We ran HSE on the (110) surface of K2PdBr4 in P4/mmm (ending in half a plane of K over Br, from the bulk band edges) and found that its IP is 5.6 eV.
We ran r²SCAN with HSE06 band edges on an O vacancy (V$_{\mathrm{O}}$) in Mg$_{2}$Te$_{2}$O$_{7}$ in Cm (on the 4b lattice site at 0.39, 0.19, 0.68) (remark: further charges may be stable; From another starting structure this defect rearranged the whole cell, so a lower form exists, its energies are upper limits, and its levels may be wrong) and found that its trap level E$_{t}$ − E$_{v}$ (2+/0) is 1.83 eV and its trap depth E$_{c}$ − E$_{t}$ (2+/0) is 2.66 eV.
We ran r²SCAN with HSE06 band edges on a Mg-on-Os antisite defect (Mg$_{\mathrm{Os}}$) in LiMg$_{4}$Os$_{2}$H$_{13}$ in P6$_{3}$/mmc (in equilibrium with the host's decomposition products) and found that its formation energy E$_{f}$ of the defect with charge +2 for a Fermi level at the top of the valence band is -1.75 eV, its formation energy E$_{f}$ of the defect with charge +1 for a Fermi level at the top of the valence band is 1.56 eV and its formation energy E$_{f}$ of the defect with charge 0 for a Fermi level at the top of the valence band is 3.25 eV.
When a F vacancy (V$_{\mathrm{F}}$) in SbO$_{2}$F in Cc (in equilibrium with the host's decomposition products) is calculated with r²SCAN with HSE06 band edges (remark: further charges may be stable), the defect formation energy E^f for a mid-gap Fermi level is 1.09 eV.
When Al on Zr's site next to Al on Zr's site in monoclinic ZrO2 in P21/c is calculated with HSE (remark: shallow levels aren't counted), the minimum stable defect charge q is -2 e.
When the SrMg$_{2}$Pt (100) surface in Cmcm (SrMg$_{2}$Pt termination above SrMg$_{2}$Pt) is calculated with r²SCAN, the work function is 3.1 eV.
When the Ba$_{3}$CaPdO$_{6}$ (02$\bar{2}$1) surface in R$\bar{3}$c (O termination above BaCa, from the bulk band edges) is calculated with r²SCAN, the IP is 4.3 eV.
When the ordered TiGe$_{0.75}$Si$_{0.25}$ (014) surface in P2$_{1}$/m (Ti$_{4}$Ge$_{3}$Si termination above Ti$_{4}$Ge$_{3}$Si) is calculated with r²SCAN, the mean in-plane tensile surface stress is 2.5 N/m.
When the tau-Nb$_{2}$Co$_{21}$B$_{6}$ (100) surface (B termination above 2 Nb and, on the other side, 4 Co termination above 4 Co and Co$_{5}$B$_{4}$) is calculated with r²SCAN, the surface energy γ̄ (mean of top and bottom surfaces) is 2.93 J m⁻² and the mean direction-averaged surface stress (tensile positive) is 2.0 N/m.
When the Sc$_{2}$AuGa$_{2}$ (100) surface in P4/mbm (Sc termination above Ga) is calculated with r²SCAN, the work function is 3.7 eV.
We ran r²SCAN with HSE06 band edges on a Sn vacancy (V$_{\mathrm{Sn}}$) in Mg$_{2}$SnSiP$_{4}$ in I$\bar{4}$ (remark: further charges may be stable) and found that its unpaired electron count at charge +2 is 0.00, its unpaired electron count at charge +1 is 1, its unpaired electron count at charge 0 is 0.00 and its unpaired electron count at charge -3 is 1.
When interstitial H in Rb2WO4 in C2/m is calculated with DD-RSH-CAM (remark: further charges may be stable), the trap level E$_{t}$ − E$_{v}$ (1+/1-) is 6.19 eV and the trap depth E$_{c}$ − E$_{t}$ (1+/1-) is 2.55 eV.
We ran r²SCAN with HSE06 band edges on Li on Mg's site in Mg2SeS in R-3m (remark: further charges may be stable) and found that its trap level E$_{t}$ − E$_{v}$ (0/1-) is 0.24 eV and its trap depth E$_{c}$ − E$_{t}$ (0/1-) is 2.66 eV.
We ran r²SCAN on the (100) surface of Ti3Ge in I-4 (ending in Ti over Ge and Ti) and found that its local moment on the titanium atoms nearest the surface is 0.97 Bohr magnetons.
When the (0001) surface of Zr5Sb3P in P63/mcm (ending in half a plane of Zr2P over Zr3Sb3) is calculated with r²SCAN, the outward displacement of the outermost Zr atoms relative to the slab centre is -0.25 Å and the outward displacement of the outermost P atoms relative to the slab centre is -0.07 Å.
When ordered GeTe$_{0.875}$Se$_{0.125}$ in R3m is calculated with r²SCAN+rVV10, the E$_{f}$ is -0.1 eV per atom.